DFT results

Formula; Space group; Theory; E_onset (direct absorption, α = 1/μm) [eV]; Computed onset–gap separation (E_onset − E_gap) [eV]; E_onset (direct absorption, α = 10/μm) [eV]; α_dir(589 nm) [per μm]; Ideal solar conversion efficiency of a 0.5 micron thick PV cell without phonon-assisted absorption [%]
C8H20NiO4P2S4; No. 14; r2SCAN+rVV10 shifted to the HSE06 gap; 3.66; 0.13; 5.50; 0.00; 0.5